{"compound": "perovskite-type SrHfO3 co-doped on the Sr sublattice with 1 La and 1 Li per 8 formula units", "system": "lowest arrangement found, stress-free, space group Pm", "method": "r2SCAN+rVV10", "remark": "not checked against measurements", "⟨Sr–X⟩ bond length [Å]": 2.658, "d_min of Sr bonds [Å]": 2.472, "effective co-ordination number of strontium": 8, "maximum displacement of strontium atoms from their ideal sites [Å]": 0.24, "⟨La–X⟩ bond length [Å]": 2.567, "d_min of La bonds [Å]": 2.424}